Simulation summary

Task: estimate the DFT (PBEsol) result for NbCo4Cu (F-43m) (remark: doubtful: two programs disagree under PBEsol).
Answer: extinction coefficient at 589 nm 4.109 and extinction coefficient at 193 nm 2.314

Task: estimate the DFT (r2SCAN) result for W3Sn (Pm-3n) (remark: doubtful: two programs disagree under PBEsol).
Answer: extinction coefficient at 589 nm 3.087